Calculated properties

* AgNi₂Te₄ [Fd3̄m]: PBEsol lattice parameter along the a axis 10.99 angstrom, mass density 7.361 g/cm3, mean nearest-neighbour distance 2.598 angstrom, average distance between Ag and its 4 nearest neighbours 2.685 angstrom
* NaLiNb2O6 [R3]: PBEsol lattice parameter along the a axis 5.273 angstrom, lattice constant c 14.81 angstrom